First-principles data

Q: What does DD-r2SCAN give for the V_N-C_Si associate in β-Si3N4 (N site type: 3 × Si at mean 1.73 Å, spin polarization 1 μB at q = 0 and 0 μB at q = -1, metastable minimum used for q = -1) (remark: such values missed their lab check)?
A: The vertical PL energy, conduction band electron captured by the defect at q = 0 is 0.94 eV, the vertical defect-to-conduction-band transition energy, initial charge -1 is 3.80 eV, the vertical emission energy for radiative hole capture at charge state -1 is 3.16 eV and the vertical absorption energy for exciting a valence band electron to the defect at charge 0 is 6.01 eV.

Task: estimate the rev-vdW-DF2 result for atomic F on the Co/Si-terminated CoSi(100) surface (the most weakly bound atom of an adsorbed layer of 5.1 F atoms/nm² (4 per cell), with the others left on the surface, most stable site).
Answer: magnitude of the largest host-atom displacement from all F in the simulation cell 0.16 Å and substrate deformation energy per supercell caused by all its F atoms 0.49 eV

Q: What does detailed balance with unit sticking on rev-vdW-DF2 give for adsorbed AlCl3 on Al-terminated NiAl(100) (remark: this method missed its lab check on binding energies)?
A: The base-10 logarithm of the desorption rate constant in s⁻¹ at 200 °C is -12.0, the base-10 logarithm of the desorption rate constant in s⁻¹ at 300 °C is -7.1 and the base-10 logarithm of the desorption rate constant in s⁻¹ at 400 °C is -3.7.

Task: estimate the transition-state theory on r2SCAN+rVV10 result for the etch step (*O)3SiBr + HF(g) → (*O)3SiF + HBr(g) (HF replacing Br) on hydroxylated α-cristobalite SiO2(101) (4.9 OH/nm², single silanols) (simulation cell of 1.63 nm²) (remark: this method missed its lab check on barriers).
Answer: log₁₀[k(25 °C)/s⁻¹] for reaction from the adsorbed complex -14.4, log₁₀[k(250 °C)/s⁻¹] for reaction from the adsorbed complex -2.9 and log₁₀[k(600 °C)/s⁻¹] for reaction from the adsorbed complex 3.2

Q: What does rev-vdW-DF2 give for Ag substituting for Al at the coincidence interface of Al-terminated θ-CuAl2(001) with two sheets of graphene (interfacial area of 1.08 nm² per solute, 3:20 surface-cell matching, rotated 15°, strains of 3.5% and -0.4% applied to the graphene) (remark: not checked against measurements; an idealized interface, with no sites tried inside the graphene)?
A: The E_seg,min (from a substitutional site in bulk CuAl2, negative if bound) is -0.24 eV.

Task: estimate the RPBE//rev-vdW-DF2 result for the reaction Zn(C2H5)2(g) + 1/3 [CuI]3(g) → Cu(s) + Zn(C2H5)I(g) + 1/2 C2H4(g) + 1/2 C2H6(g) (remark: this method missed its lab check, putting depositions too far uphill).
Answer: ZPE-uncorrected reaction energy (electronic energies only) -0.83 eV, free energy change of the reaction at 200 °C, 1 bar of each gas -1.23 eV, free energy change of the reaction at 300 °C, 1 bar of each gas -1.30 eV and free energy change of the reaction at 400 °C, 1 bar of each gas -1.38 eV

Task: estimate the r2SCAN+rVV10 result for polar orthorhombic (Pca21) ZrO2 (clamped to the polar phase's (101) plane at -2% biaxial strain, in its own lowest orientation) (remark: not checked against measurements).
Answer: shortest axis of the pseudocubic unit cell 4.960 Å, intermediate pseudocubic lattice parameter 5.076 Å and maximum pseudocubic lattice parameter 5.269 Å

Q: What does HSE06 on r2SCAN geometries give for cubic BN (F-43m) containing 5.3×10²¹ cm⁻³ substitutional Ge on B sites (6.25% site fraction) (periodic charge-neutral doping, pristine r2SCAN lattice constants, SOC not included) (remark: not checked against measurements)?
A: The ε_F − ε_c for the undoped host with a jellium background at matched electron concentration is 1.209 eV.

Task: estimate the r²SCAN result for a Ga atom (bonded to 4 O; 3.04 Å from the defect) at interstitial H (charge -1; as H on metal; nearest metals Ga at 1.6 Å, Zn at 1.9 Å, Ga at 3.0 Å, Ga at 3.3 Å and Ga at 3.6 Å) in amorphous gallium zinc oxide with an atomic Ga:Zn ratio of 2:1 (remark: not checked against measurements; a learned potential made the glass; usually not the lowest form at this charge; includes a lasting rearrangement of the glass; without the cell's charged background, about 0.2 eV higher per unit of positive charge; with the core hole its sign may differ).
Answer: initial-state ΔBE(Ga 1s) vs. the Ga mean in the defect-free film -0.25 eV and initial-state Ga 1s core-level shift (CLS) from the same atom's binding energy in the pristine structure 0.01 eV

Q: What does HSE06-D3(BJ)//r2SCAN+rVV10 give for the etch step HF(g) → F (on 1 Y) + H (on 1 O) (HF splitting its H-F bond, starting over Y and O) on hydroxylated bixbyite Y2O3(111), with 3.1 bridging OH per nm² (surface area of 1.94 nm² per cell) (remark: not checked against measurements)?
A: The reaction energy referenced to the separated reactants is -1.92 eV.

Q: What does HSE06 give for the Ni_i-As_Si associate in Si (spin-polarized, total moment 0 μB at charge state +1 and 1 μB at charge state 0) (remark: the pair isn't bound at some charges; depends on the cell's size; from an extrapolated curve; such barriers missed their lab check, and real ones can be far lower)?
A: The classical electron trapping barrier from configuration-coordinate potential energy curves, defect charge +1 before capture is 0.01 eV.

Task: estimate the PBEsol result for tetragonal (P42/nmc) Hf0.5Zr0.5O2 with Al on 9.38% of the cation sites and V on 9.38% of the cation sites (stress-free, one quasi-random Hf13Zr13Al3V3O64 cell) (remark: not checked against measurements; the tetragonal cell is distorted, and is tetragonal only on average).
Answer: direction-averaged optical permittivity 5.41

Q: What does HSE06 give for the V_N-Ge_Al associate in AlN (μ_tot(q = 0) = 0 μB, μ_tot(q = -1) = 1 μB, q = 0 in a metastable atomic configuration) (remark: one charge is never the lowest (negative U); such barriers missed their lab check, and real ones can be far lower)?
A: The ΔE_b for e⁻ capture (Marcus), initial charge state 0 is 0.00 eV.

Q: What does PBEsol give for random substitution of aluminum by silver in Al3Sc in Pm-3m, no. 221 (concentration 8% on the aluminum sublattice, 5.8 per 100 sites overall)?
A: The typical Ag–Ag nearest-neighbor distance is 3.31 Å, the typical nearest-neighbor distance from Ag to Sc is 2.93 Å, the typical nearest-neighbor distance from Ag to Al is 2.83 Å, the typical Sc–Sc nearest-neighbor distance is 4.02 Å, the typical nearest-neighbor distance from Sc to Al is 2.84 Å and the typical Al–Al nearest-neighbor distance is 2.86 Å.

Task: estimate the rev-vdW-DF2 result for AlI3 adsorbed on the I-precovered (4.9 nm⁻²), Al/Rh-terminated RhAl(110) surface (in-plane cell area 1.01 nm²) (remark: an adsorbed state may be short-lived).
Answer: net QTAIM charge on the adsorbate -0.11 e, ΔΦ_ads 0.35 eV and wavenumber of the stiffest harmonic adsorbate mode 321 1/cm

Q: What does HSE06 on r2SCAN geometries give for cleavage along a (-111) plane decorated with H interstitials in HfO2 in P2_1/c, no. 14 (baddeleyite lattice, a < b < c, β = 100°, 4.57 H per square nanometre or 2 per primitive cell of the plane, neutral supercell charge, cut plane between layers 0.67 Å apart, symmetric O termination) (remark: not checked against measurements)?
A: The change in relaxed ideal work of fracture per H atom (energy at the new surface minus that in the bulk, negative if embrittling) is -0.94 eV, the change in relaxed work of separation ΔW_sep/W_sep,0 relative to the pure crystal is -29.8 % and the ideal work of separation to form two relaxed surfaces is 1.616 J/m2.

Q: What does PBEsol on HSE06 geometries give for the Mn_Ga-As_N associate in GaN (charge +1, spin 3/2, about Cs symmetry, nucleus: Ga with 4 N at 1.91 to 1.97 Å, 2.84 Å from the atom with the most spin, mean of 2 alike) (remark: the isotropic part lacks core polarization)?
A: The ⁶⁹Ga isotropic hyperfine coupling is 16.6 MHz and the anisotropic part (A∥ − a_iso)/2 of the ⁶⁹Ga hyperfine interaction is 1.26 MHz.

Task: estimate the r2SCAN+rVV10 result for a shorted capacitor of polar (Pca21) HfO2 (001) between Zr(0001) electrodes (8 cation planes thick, hcp Zr strained to fit the film, abrupt single-domain model, polarization counted from cubic fluorite) (remark: not checked against measurements).
Answer: mean bulk cation–anion polar displacement along the out-of-plane direction 0.29 Å

Q: What does rev-vdW-DF2 give for the band of the antisymmetric C-H stretch of CH3 bonded to In (2 modes per cell) at the reacting site after the step InMe3 → InMe2* + Me* on uncovered (110) face of molybdenum (in-plane cell area of 1.1 nm²) (remark: not checked against measurements; the product may have lower forms)?
A: The integrated IR absorption intensity per cell, polarised along the surface normal is 0.3 km/mol.

Task: estimate the rev-vdW-DF2 result for surface-bound SiClF on (210)-oriented HfSi (silicon termination, axial lengths b < c < a).
Answer: shortest adsorbate-surface Si-Si bond length 2.44 Å, d_min(Si–Hf), adsorbate Si to surface Hf 2.57 Å, d_min(Cl–Hf), adsorbate Cl to surface Hf 2.62 Å, d(F–Si) in the adsorbate 1.62 Å and d(Si–Cl) in the adsorbate 2.28 Å

Task: estimate the LAK ΔSCF on r2SCAN geometries result for an O atom (neighbours In at 2.09 Å (which has 4 O), In at 2.11 Å (6 O), In at 2.29 Å (5 O), In at 2.49 Å (7 O); 2.86 Å from the defect) at an O vacancy holding two H (charge 0; as two H on metals; the missing O was bonded to 2 In and 2 Ga; nearest metals In at 1.9 Å, Ga at 2.1 Å, In at 2.1 Å, Ga at 2.9 Å and Ga at 3.4 Å) in amorphous indium gallium oxide with an atomic In:Ga ratio of 2:1 (remark: not checked against measurements; a learned potential made the glass; includes a lasting rearrangement of the glass).
Answer: ΔE_B(O 1s) with respect to the pristine-film O average -0.86 eV

Q: What does r2SCAN with half a core hole give for an O atom (neighbours Zn at 2.00 Å (which has 4 O), Zn at 2.02 Å (4 O), In at 2.21 Å (5 O), In at 2.34 Å (6 O)) in amorphous phase of In-Ga-Zn-O with 1:1:4 cation stoichiometry (defect-free, melt-quenched sample 5, broadened by 1 eV, energy scale aligned to the experimental peak of ZnO) (remark: not checked against measurements; a learned potential made the glass)?
A: The absolute height of the 1st of 2 peaks in the oxygen K-edge absorption spectrum is 1.16 Mb and the σ_abs at O K-edge peak 2 of 2 is 0.96 Mb.

Q: What does RPBE-D3(0) on r2SCAN+rVV10 geometries give for one O atom on free-standing graphene with a six-atom hole (one ring) whose 6 rim atoms are replaced by O (remark: barely checked against measurements)?
A: The energy required to remove the atom from its most stable site to the free-atom state is 3.23 eV, the E_ads(½ O2) at the deepest site is -0.35 eV and the energy relative to an adatom on the pristine sheet, at its deepest site is -1.41 eV.

Q: What does RPBE ΔSCF on r2SCAN+rVV10 geometries give for a surface Ta atom (bonded to H and 3 N, and to C and Si of the adsorbate; 0.1 Å above the adsorbate-free surface's top heavy atom) beside reacted SiMe3(NMe2) (split into C4H12NSi (on Ta), CH2 (on Ta) and H (on Ta)) on bare θ-TaN(0001), ending in Ta (surface coverage 1.12 nm⁻²) (remark: its lab check passed, but had no case like this; the surface is metastable, as it has a lower form; other products may be lower)?
A: The Ta 4f7/2 chemical shift referenced to the substrate's own Ta 4f7/2 line is -0.73 eV.